Computed values

Ge2PBr, Se substituting for Br in a sheet, 1 in 8 by DFT (PBE) (remark: doubtful) => total spin moment per cell 0.320 μ_B, maximum atom-resolved spin moment 0.027 μ_B
iron cobalt phosphide FeCoP in Pnma, No. 62, (001) slab, 9.7 Å thick layer by DFT (PBEsol) => magnetization M 0.70 μ_B/atom
ordered Zn<sub>0.4</sub>Cd<sub>0.6</sub>S<sub>0.8</sub>Te<sub>0.2</sub> in I-4m2, No. 119, neutral v<sub>Zn</sub>, cell size N<sub>atoms</sub> = 30 by DFT (PBE) => theoretical widest gap in the density of states around E<sub>F</sub> 1.186 eV, theoretical energy of the lowest unoccupied state relative to the highest occupied state 0.000 eV
gallium aluminum nitride GaAl<sub>2</sub>N<sub>3</sub> in Imm2, No. 44 by MACE-MPA-0+D3(BJ) (machine-learned potential) => V/N 10.8 Å^3/atom
indium gallium aluminum arsenide InGaAlAs<sub>3</sub> in Pm, No. 6, neutral v<sub>As</sub> (site 2 of 6), cell size N<sub>atoms</sub> = 24 by DFT (PBEsol) => average displacement of first-nearest-neighbor atoms away from the defect site -0.172 Å, maximum host-atom displacement 0.871 Å
ordered Ta<sub>0.5</sub>Nb<sub>0.5</sub>As<sub>0.5</sub>P<sub>0.5</sub> in Imm2, No. 44 by DFT (PBE) => near-Fermi-level density of states (DOS, window half-width ≈ 0.2 eV) 0.170 states/eV per atom, avg. Fermi velocity v<sub>F</sub> 3.362 10⁵ m/s
ordered Cd<sub>0.25</sub>Zn<sub>0.75</sub>O in P3m1, No. 156, (11-20) slab, 8.2 Å thick layer by DFT (r2SCAN) => CBM depth below vacuum 4.70 eV
Lu-La-In-Ga compound Lu<sub>2</sub>LaIn<sub>5</sub>Ga<sub>4</sub> in Pmm2, No. 25, neutral v<sub>In</sub> (site 2 of 5), 24-atom simulation cell, with respect to the elemental phases by PET-MAD-S 1.6 (machine-learned potential) => formation enthalpy 0.87 eV
In<sub>3</sub>PAs<sub>2</sub> in Pmm2, No. 25 by DFT (PBEsol) => ΔH<sub>f</sub> -0.19 eV/atom
Fe-Mo compound FeMo<sub>2</sub> in P-3m1, No. 164, (11-20) slab, 4.3 Å thick layer by PET-OMat-S (machine-learned potential) => surface energy σ 2.39 J/m^2
hafnium molybdenum nitride HfMoN<sub>2</sub> in P-6m2, No. 187, neutral v<sub>N</sub>, cell size N<sub>atoms</sub> = 36 by DFT (PBEsol) => near-Fermi-level density of states (DOS, window half-width ≈ 0.4 eV) 0.454 states/eV per atom
MgCuClBr3 in Cm, no. 8 by PBE+D3(BJ) => magnetization M 0.16 μ_B/atom
AlBN<sub>2</sub> in P3m1, No. 156, (11-20) slab, 5.7 Å thick layer by r2SCAN+rVV10 => ionisation energy 5.30 eV
parascandolaite (KMgF<sub>3</sub>), neutral v<sub>F</sub>, 35-atom simulation cell, with respect to the elemental phases by SevenNet-l3i5 (machine-learned potential) => formation enthalpy 5.77 eV
ordered Hf<sub>0.5</sub>Ti<sub>0.5</sub>O<sub>2</sub> in I-4m2, No. 119, (100) slab, 3.9 Å thick layer by PBE+U => CBM depth below vacuum 3.39 eV
Ga<sub>2</sub>NAs in R3m, No. 160, (11-20) slab, 3.6 Å thick layer by DFT (LDA) => ionisation energy 5.57 eV
Mg3SSe2 in P3m1, (11-20) surface, 4.2 Å film by HSE06@PBE => CBM depth below vacuum 3.04 eV
Sb2S3 in Pnma, sheet, 2 layers by PET-OMAD-S+D3(BJ) (machine-learned potential) => cleaving energy 0.86 J/m^2
ScTaO4 in Pc, neutral O vacancy (site 2 of 4), 24-atom cell by DFT (PBEsol) => average displacement of first-nearest-neighbor atoms away from the defect site 0.005 Å, maximum host-atom displacement 0.099 Å
half-Heusler TaFeSb, (110) slab, 6.2 Å thick layer by DFT (PBEsol) => work function φ 4.28 eV
NaFeF3 in Cmcm, (110) surface, 6.0 Å film by DFT (PBE) => magnetization M 0.80 μ_B/atom
ordered Ga<sub>0.5</sub>Al<sub>0.5</sub>Sb in R3m, No. 160, neutral Al<sub>Ga</sub>, cell size N<sub>atoms</sub> = 28 by DFT (PBE) => theoretical widest gap in the density of states around E<sub>F</sub> 0.295 eV, theoretical energy of the lowest unoccupied state relative to the highest occupied state 0.295 eV
ordered Ge<sub>0.25</sub>Sn<sub>0.5</sub>Si<sub>0.25</sub>O<sub>2</sub> in P3, No. 143 by MACE-MPA-0+D3(BJ) (machine-learned potential) => maximum zone-centre vibrational frequency of the computational cell 1037 1/cm
ordered Al<sub>0.25</sub>Ga<sub>0.75</sub>N in Cm, No. 8, (010) slab, 7.9 Å thick layer by DFT (PBEsol) => mean nearest-neighbour distance 1.874 Å, slab thickness between the outermost nuclei 6.433 Å, shortest interatomic distance d<sub>min</sub> 1.793 Å